Simulation summary

r2SCAN+rVV10 gives tetragonal LaCuOS(102) on cubic NaCl(100) a work of separation W_sep of 0.671 J/m², a shortest interatomic distance across the interface of 2.27 Å and an interface dipole of 0.388 eV.
r2SCAN+rVV10 predicts that hexagonal NbN(10-10) on cubic PbSe(100) has a shortest interatomic distance across the interface of 2.85 Å and an interface dipole of 1.04 eV.
r2SCAN+rVV10 with HSE06 band edges gives monoclinic Ba3As14(010) on a cubic InP(110) substrate a valence band lineup (film measured from the substrate) of -0.398 eV and a conduction band lineup (film measured from the substrate) of -0.0215 eV.
r2SCAN+rVV10 with HSE06 band edges gives Pt(111) on CaO(001) (rock salt structure) an n-type Schottky barrier of 3.35 eV.